Computed values

formula	space group	system	functional	atomic volume [Å3/atom]
LuGdO3	Ia-3	substitutionally disordered alloy	r2SCAN meta-GGA	14.8
Ag0.75Cu2.25PS4	Pmn21	substitutionally disordered alloy	r2SCAN meta-GGA	18.1